DFT results

With PBEsol, we obtain for monoclinic BaO6SbSrV (Pm) (remark: doubtful: the cell and its end members may not have kept one structure) an energy of mixing from Ba2SbVO6 and Sr2SbVO6 in the Pm structure of 8.083 meV/atom.